Computed values

DFT-PBE predicts that hexagonal ordered ZnS0.5Se0.5 in P63mc has a lattice parameter a of 3.944 Å, a length of lattice vector c of 12.93 Å, a ρ of 4.610 g cm⁻³, an average nearest-neighbor distance ⟨dNN⟩ of 2.386 Å and a closest atom–atom distance of 2.352 Å.
MS2 predicts that tetragonal CdAlGaTe4 in I-4 has a harmonic average of the effective mass of holes over crystal directions of 0.319 m₀ and a ΔE_mix vs. I-4 CdAl2Te4 and I-4 CdGa2Te4 of 1.983 meV atom⁻¹.
PBE+D3 predicts that the neutral silicon vacancy (site 2 of 2) in tetragonal ordered Ge0.5Si2.5N4 in I-4 (28-atom simulation cell) has a total magnetic moment per cell of 4 μB and a maximum spin magnetic moment on a single atom of 0.702 μB.
DFT-PBEsol predicts that the trigonal InAl2P3(11-20) surface in P3m1 (film 5.9 angstroms in thickness) has an electron affinity χ of 5.02 eV.
PET-OMAD-S (machine-learned potential) predicts that a neutral Ge vacancy (next to 2 Ge, 1 Si and 1 Sn) in Sn3Ge4Si3 in P1 (30-atom cell, from the pure elements) (remark: doubtful: a label or description may not fit the structure that was computed) has an energy of formation of 1.50 eV.
rev-vdW-DF2 gives the (100) surface of YRu2Si2 in I4/mmm (4.1 Å film) (remark: doubtful: it includes the strain energy of another functional's geometry) a surface energy of 2.41 J/m2.
DFT-PBE gives trigonal AgInSn in P3m1 an average volume per atom of 24.0 Å³/atom.
DFT-r2SCAN predicts that orthorhombic Hf3Nb5C7N in Amm2 has a computed band gap of 0.00 eV.
DFT-r2SCAN gives a niobium substitutional on molybdenum in tetragonal ordered W0.5Mo0.5O3 in P4cc (on 1 of 4 sublattice sites) (remark: doubtful: the moment doesn't fit the electron count, so bands are partly filled on this k-mesh) a total magnetic moment per cell of 0.555 μB and a maximum spin magnetic moment on a single atom of 0.070 μB.
DFT-PBEsol predicts that the orthorhombic platinum silicide(001) surface in Pnma (film 11.8 angstroms in thickness) has a surface energy of 1.72 J/m2.
DFT-PBEsol predicts that the orthorhombic PtPdZn2(001) surface in Cmcm (film 4.0 angstroms in thickness) has an average nearest-neighbor distance ⟨dNN⟩ of 2.615 Å, a geometric slab thickness excluding atomic radii of 2.186 Å and a closest atom–atom distance of 2.614 Å.
RPBE predicts that a (111) film of SrH2 (about 10 Å thick) has an electron affinity χ of 2.01 eV.
DFT-PBE predicts that trigonal Ti4Al2CN in P-3m1 has an average volume per atom of 13.6 Å³/atom.
r2SCAN+D3(BJ) gives a two-dimensional (2D) nanosheet of trigonal copper(I) iodide (CuI) in P3m1 (layer number N = 1) a computed minimum vertical band gap of 2.611 eV. When bulk CuI (γ, cubic, F-43m) is measured, the band gap is 3.12 eV (direct, at low temperature).
r2SCAN+SOC predicts that the monoclinic W2Mo5(001) surface in C2/m (film 10.5 angstroms in thickness) (remark: doubtful: it includes the strain energy of another functional's geometry) has a surface energy of 3.43 J/m2.
DFT-PBEsol predicts that the (100) surface of LiGaO2 in Pna21 (8.1 Å film) has an ionization potential (IP) of 5.77 eV.
DFT-PBE predicts that the neutral oxygen vacancy (site 4 of 4) in trigonal SnHf3O8 in P3m1 (36-site supercell, all Δμ = 0 relative to the elemental phases) (remark: doubtful: it includes the strain energy of another functional's geometry) has an energy of formation of 2.48 eV.
PET-OMat-S (machine-learned potential) predicts that orthorhombic Zr2VW3Si3 in Amm2 has a B0 of 195 GPa.
DFT-r2SCAN gives a zinc substitutional on indium (site 1 of 3) in rhombohedral In7PAs6 in R3 (on 1 of 14 sublattice sites) a substitution energy E_sub of 0.80 eV.
DFT-PBEsol predicts that a (11-20) film of AlSb (about 11 Å thick) has an electron affinity χ of 3.95 eV.
DFT-PBE predicts that the cubic LiMg2Pt(110) surface in Fm-3m (film 11.3 angstroms in thickness) has an E_vac − EF of 3.82 eV.
DFT-r2SCAN predicts that the zircon-type bismuth vanadate(110) surface (film 10.3 angstroms in thickness) has an electron affinity χ of 5.12 eV.
DFT-PBEsol predicts that NaLiNb2O6 in R3 has an average volume per atom of 11.3 Å³/atom.
DFT-PBEsol gives monoclinic In6As5Sb in Cm (remark: doubtful) a G_Hill of 21.89 GPa, a VRH Young's modulus of 57.89 GPa, a ν_VRH of 0.322, a Vickers hardness predicted by an empirical model of 3.305 GPa, a polycrystalline longitudinal elastic wave velocity vl of 3.846 km s⁻¹ and an aggregate shear-wave velocity VS of 1.969 km s⁻¹.